{"formula": "freestanding HfO2 membrane with (101) faces and 6 cation layers, derived from the tetragonal P42/nmc polymorph", "case": "indexed on a 3.6 × 3.6 × 5.2 Å cell, bare, doped with 2 In for Hf and 1 O vacancy per 45 Å² cell, dopants in the middle layers", "xc": "r2SCAN+rVV10", "remark": "not checked against measurements; the doped film is only metastable", "min. V_O–In spacing [angstrom]": 4.10}